DFT results

tetragonal TiIr₂In(110) surface in P4/mmm, 4.2 Å thin film
functional: mBEEF
remark: doubtful: it includes the strain energy of another functional's geometry
γ_surf: 1.91 J m⁻²

rhombohedral Pd₂NiAu(11-20) surface in R-3m, 9.6 Å thin film
functional: EAM (force field)
γ_surf: 1.53 J m⁻²

hexagonal CrIr(11-20) surface in P-6m2, 12.0 Å thin film
functional: DFT-LDA
remark: doubtful: it includes the strain energy of another functional's geometry
γ_surf: 3.50 J m⁻²

orthorhombic NbMoPd₄(110) surface in Pmmm, 6.8 Å thin film
functional: PET-MAD-S 1.6 (machine-learned potential)
γ_surf: 1.96 J m⁻²

HfAu4Ga in Cmmm, (100) surface, 4.9 Å film
functional: r2SCAN meta-GGA
γ_surf: 0.95 J m⁻²

orthorhombic Ag₂SiSe₃(100) surface in Cmc2₁, 12.0 Å thin film
functional: r2SCAN meta-GGA
γ_surf: 0.12 J m⁻²

monoclinic AgCuAl(010) surface in P2₁/m, 11.0 Å thin film
functional: r2SCAN meta-GGA
γ_surf: 1.05 J m⁻²

tetragonal La₃Zn₂(101) surface in I4/mmm, 11.0 Å thin film
functional: DFT (PBEsol)
γ_surf: 1.05 J m⁻²

tetragonal RuPd₂NiGe₂(100) surface in P4₂/nmc, 3.7 Å thin film
functional: HSE06 hybrid DFT
remark: doubtful: it includes the strain energy of another functional's geometry
γ_surf: 1.49 J m⁻²

orthorhombic Ta₃Mo(100) surface in Pmma, 11.5 Å thin film
functional: r2SCAN+SOC
remark: doubtful: it includes the strain energy of another functional's geometry
γ_surf: 2.73 J m⁻²

Pt7Au2 in P-31m, (0001) surface, 13.7 Å film
functional: TM
remark: doubtful: it includes the strain energy of another functional's geometry
γ_surf: 2.00 J m⁻²

hexagonal Ta₂Co₃Si(10-10) surface in P6₃/mmc, 12.5 Å thin film
functional: DFT (PBEsol)
γ_surf: 3.33 J m⁻²

orthorhombic PuSb₂(110) surface in Cmce, 4.3 Å thin film
functional: PBEsol+SOC
γ_surf: 0.68 J m⁻²

trigonal NbW₂AlN₄(11-20) surface in P3m1, 6.0 Å thin film
functional: r2SCAN meta-GGA
γ_surf: 1.42 J m⁻²

cubic RhNi₃(111) surface in Pm-3m, 6.2 Å thin film
functional: DFT (PBEsol)
γ_surf: 2.21 J m⁻²

rhombohedral SrRh₂Zn(10-10) surface in R-3m, 7.6 Å thin film
functional: GAM
remark: doubtful: it includes the strain energy of another functional's geometry
γ_surf: 0.97 J m⁻²